Compound & Symmetry & Theory & E$_{compound}$ − E$_{competing}$ phases [meV per atom] & Cohesive energy [eV per atom] & N(E$_F$) [per eV per atom] \\
\hline
Sc$_3$MgGeN$_5$ & Pm, #6 & r2SCAN meta-GGA & 85 & 5.68 & 0.10 \\